BaTeF in Cmce, No. 64 / r2SCAN / calculated bandgap energy 0.68 eV
SrBeF4 in I41/a, No. 88, temperature: 300 / Boltzmann equation in PET-MAD, on a structure that the potential relaxed and DFT didn't / wave-like tunneling fraction of κL at 300 K from the Boltzmann transport equation with a machine learning potential 12.50 % / 4ph share of the total scattering rate of heat-carrying phonons at 300 K (phonon BTE with an ML potential) 8.6 % / Λ at κ_cum/κL = 0.5 (MLP-based phonon BTE, 300 K) 10.4 nm / aa component of the lattice thermal conductivity tensor at 300 K (phonon Boltzmann equation, ML interatomic potential) 3.15 W/(m K) / BTE-calculated LTC along the b axis at 300 K using a machine-learning force field (MLFF) 3.15 W/(m K) / lattice contribution to the c-axis thermal conductivity at 300 K from Boltzmann transport theory with a machine learning potential (MLP) 2.13 W/(m K)
Ta7Fe17Al8 in Fm-3m, No. 225 / r2SCAN / largest local moment 2.85 μ_B / magnetisation μ0M 0.09 T / Fermi-level spin polarization magnitude 100 % / energy of the lowest non-ferromagnetic order relative to the ferromagnetic state 12 meV per magnetic atom
La3RuN5 in P4/ncc, No. 130, (101) facet / r²SCAN+rVV10 / surface formation energy 1.17 J/m2
NdAg2Zn2(AsO4)3 in I41/acd, No. 142 / r2SCAN / B0 121 GPa
YTe2 in P4/nmm, No. 129, (112) facet / r²SCAN+rVV10 / surface formation energy 0.54 J/m2
CoMn4N5 in I4/m, (112) surface / r2SCAN / WF 4.54 eV
CuBe2AlSe4 in I-4, No. 82, temperature: 300 / Boltzmann equation in PET-MAD, on a structure that the potential relaxed and DFT didn't / average lattice thermal conductivity at 300 K from the Boltzmann transport equation with a machine-learned potential 12.53 W/(m K) / κph at 300 K along the most thermally conductive direction, from the BTE using a machine learning potential (MLP) 12.98 W/(m K) / smallest eigenvalue of κ_lat (ML potential, phonon BTE, T = 300 K) 11.61 W/(m K) / MLIP-based Boltzmann-transport lattice thermal conductivity anisotropy (highest/lowest direction) at 300 K 1.12 / directionally averaged lattice thermal conductivity κL of the isotopically pure crystal at 300 K from the phonon BTE with an ML potential 12.90 W/(m K) / average phonon broadening relative to mode frequency at 300 K from the BTE with a machine-learning force field 0.90 %
ordered ZnHf0.5Ti0.5N2 in Pc, No. 7 / r2SCAN / ε_elec from r2SCAN 6.64
Cs2Cd3Te4 in Ibam, No. 72 / HSE06 / calculated bandgap energy 2.45 eV [measured: band gap = 2.45 eV (single crystal, direct, undoped)]
Ca2Ge in Fm-3m, No. 225, temperature: 300 / Boltzmann equation in PET-MAD, on a structure that the potential relaxed and DFT didn't / average lattice thermal conductivity at 300 K from the Boltzmann transport equation with a machine-learned potential 5.61 W/(m K) / κph at 300 K along the most thermally conductive direction, from the BTE using a machine learning potential (MLP) 5.61 W/(m K) / smallest eigenvalue of κ_lat (ML potential, phonon BTE, T = 300 K) 5.61 W/(m K) / MLIP-based Boltzmann-transport lattice thermal conductivity anisotropy (highest/lowest direction) at 300 K 1.00 / directionally averaged lattice thermal conductivity κL of the isotopically pure crystal at 300 K from the phonon BTE with an ML potential 5.78 W/(m K) / average phonon broadening relative to mode frequency at 300 K from the BTE with a machine-learning force field 1.94 %
Na2Ca5Si4S8 in P-3m1, No. 164 / HSE06 / calculated bandgap energy 1.51 eV